We ran DFT-r2SCAN on AlMo<sub>3</sub> (No. 223) (structure type Cr<sub>3</sub>Si, shear plane (001), shear direction [010], other σ<sub>ij</sub> = 0) and found that its length of the most stretched Mo–Al bond at 0% shear strain is 2.765 angstrom, its length of the most stretched Mo–Al bond at 1.4% shear strain is 2.778 angstrom, its length of the most stretched Mo–Al bond at 3.5% shear strain is 2.800 angstrom, its length of the most stretched Mo–Al bond at 7% shear strain is 2.838 angstrom, its length of the most stretched Mo–Al bond at 10.5% shear strain is 2.881 angstrom and its length of the most stretched Mo–Al bond at 14% shear strain is 2.926 angstrom.